Computed values

[PBEsol+D3(BJ)] cubic BiNa3S4 (I-43m): theoretical Eg (direct) = 0.620 eV
[r2SCAN] rhombohedral Al2S3 (R-3): theoretical Eg (direct) = 2.894 eV; vs experiment: Al2S3 (α, P61): band gap = 4.1 eV (300 K)